Calculated properties

r2SCAN-D4//ωB97X-D3(BJ) gives SiF3(OSiH3) → SiF2(OSiH3) + F (gas phase) (remark: not checked against measurements) a bond dissociation energy at 0 K of 6.87 eV. CCSD(T)//ωB97X-D3(BJ) predicts that NbOF → NbF + O (gas phase) (remark: not checked against measurements; some of this molecule's thresholds have a large triples correction) has a bond dissociation energy at 0 K of 7.62 eV. B2GP-PLYP-D3(BJ)//ωB97X-D3(BJ) gives the gas-phase dissociation MoO2Cl2(NHMe2) → MoO2Cl(NHMe2) + Cl (remark: not checked against measurements) a bond dissociation energy at 0 K of 3.58 eV. CCSD(T)//ωB97X-D3(BJ) gives IrF5 → IrF4 + F (gas phase) (remark: not checked against measurements; includes a large, rough spin-orbit shift) a bond dissociation energy at 0 K of 1.85 eV. ωB97M-V//ωB97X-D3(BJ) predicts that MoCl(CO)2 → Mo(CO)2 + Cl (gas phase) (remark: not checked against measurements; a ground state's spin is unsure) has a bond dissociation energy at 0 K of 4.46 eV. PBE0-D3(BJ)//ωB97X-D3(BJ) gives the gas-phase dissociation TiI4 → TiI3 + I (remark: not checked against measurements) a bond dissociation energy at 0 K of 2.43 eV. ωB97M-V//ωB97X-D3(BJ) predicts that the gas-phase dissociation SiMe2(NMe2)2 → SiMe(NMe2)2 + CH3 (remark: not checked against measurements) has a bond dissociation energy at 0 K of 4.02 eV. ωB97M-V//ωB97X-D3(BJ) predicts that the dissociation of the gas-phase dimer (ZnCl2)2 into two ZnCl2 monomers (remark: not checked against measurements) has a bond dissociation energy at 0 K of 0.89 eV. ωB97M-V//ωB97X-D3(BJ) predicts that the gas-phase dissociation Ru(CO)4(PMe3) → Ru(CO)4 + PMe3 (remark: not checked against measurements) has a bond dissociation energy at 0 K of 1.88 eV. ωB97M-V//ωB97X-D3(BJ) predicts that SiOBr → SiBr + O (gas phase) (remark: not checked against measurements) has a bond dissociation energy at 0 K of 5.57 eV. PBE0-D3(BJ)//ωB97X-D3(BJ) gives SiH(OH)3 → SiH(OH)2 + OH (gas phase) (remark: not checked against measurements) a bond dissociation energy at 0 K of 5.54 eV. r2SCAN-D4//ωB97X-D3(BJ) gives the gas-phase dissociation Ge(NMe2)4 → Ge(NMe2)3 + NMe2 (remark: not checked against measurements) a bond dissociation energy at 0 K of 2.66 eV.